Calculated properties

LaScAl2O6 [P-3m1], +0.5% uniaxial strain along [11-20]
functional: GW (G0W0 from r2SCAN)
theoretical bandgap energy: 5.37 eV

Cs2PdO2 [Immm]
functional: r2SCANh
theoretical bandgap energy: 1.98 eV

MgScTi4Co6 [I4/mmm]
functional: GGA-PBEsol
lattice constant a: 4.175 Å
unit-cell parameter c: 18.10 Å
density: 6.466 g/cm^3
mean nearest-neighbour distance: 2.511 Å
shortest Co–X distance (X in the first shell): 2.442 Å
distance from Co to its farthest first-shell neighbor: 2.952 Å

C8H8Br4 [P2_1/c], ε_biax = +2.25% in the (001) plane
functional: TPSSh
theoretical minimum direct band gap: 4.348 eV

Cs2CdAsH [P2_1/m]
functional: GGA-PBEsol
formation energy: -0.32 eV per atom

CsRbK2Sr4Bi4 [I4mm], ε_biax = +1.6% in the (001) plane
functional: HSE06 hybrid DFT
theoretical minimum direct band gap: 1.268 eV
hole eff. mass (directional harmonic avg.): 0.792 m0
median of the optical transition energies: 3.401 eV

PtIr2Si2 [P-3m1]
functional: GGA-PBEsol
electronic DOS in a window of about ±0.2 eV centered on the Fermi energy: 0.494 states/eV per atom

Ca2TeF2 [P-3m1], under biaxial strain of -1.5% in the (11-20) plane, other dimensions fixed
functional: HSE06 hybrid DFT
conduction-band effective mass: 0.54 m0